DFT results

formula  case  method  remark  result
gas-phase dissociation BHMeCl⁺ → BHMe + Cl⁺  -  ωB97M-V//ωB97X-D3(BJ)  not checked against measurements  ΔE_diss(0 K) 7.76 eV
SiH4* dissociation into SiH3* and H* on the Si-terminated (112) surface of tetragonal MoSi2 with 12.1 preadsorbed O atoms per nm²  1.24 nm² cell  harmonic transition-state theory on RPBE//rev-vdW-DF2  the layer has a lower arrangement that the search missed; the barrier may be too high, as the path starts above the reactants' lowest state; the surface itself rearranges; the layer rearranges into a higher form than its reference, and a lower one may exist; may include a further rebuilding of the surface  decadic logarithm of the reactive sticking coefficient at 300 °C in the absence of blocking by the layer -12.5
gaseous Zr(SH)  name: (sulfanyl)zirconium  B2GP-PLYP-D3(BJ)//ωB97X-D3(BJ)  not checked against measurements  VDE (rearranged anion) 1.46 eV
Cl-covered W(110) (3.5 Cl atoms per nm² on the terrace)  etch step *WCl + *Cl → WCl2(g) (the W is an adatom, and takes Cl from the terrace), 1.13 nm² cell  r²SCAN+rVV10  not checked against measurements  ΔE to the adsorbed final state, prior to desorption 0.01 eV
hydrogen-covered silicon (001)-2×1 surface with a single antimony atom in the nearest like top-layer site without a bond to the reaction site  reaction H* + H* → H2(g) (recombinative desorption) at neighbouring atoms of two dimers in one row (Si-H and Si-H), no H on Sb, 2.36 nm² cell  HSE06-D3(BJ)//r²SCAN+rVV10  not checked against measurements  E_rxn to fully separated products 2.33 eV; energy change of reaction up to the adsorbed products 2.25 eV; energy of desorption of the gaseous product 0.08 eV
reactant complex (RC) for the insertion reaction SiBr4 + SiH2 → SiH2BrSiBr3 in the gas phase  singlet  ωB97X-D3(BJ)  -  S_rel (298 K, 1 bar, separated reactants as zero) -123.4 J/(mol K); net charge of the first reactant fragment from Hirshfeld population analysis 0.23 e
reaction MoBr* + H* → Mo* + HBr* on Mo/N-terminated β-Mo2N(001)  -  RPBE//rev-vdW-DF2  this method puts whole depositions too far uphill  energy of reaction with all species adsorbed separately 2.54 eV
bare CoSi2(111), ending in a Si-Co-Si trilayer  C atom (bonded to H, N and C) of intact adsorbed pyrrole, coverage 0.91 per nm²  PBEsol ΔSCF on r²SCAN+rVV10 geometries  not checked against measurements  core-level C 1s binding-energy shift (relative to C bonded to H, N and C in gaseous pyrrole, after adding the adsorbate-free surface's work function) -0.51 eV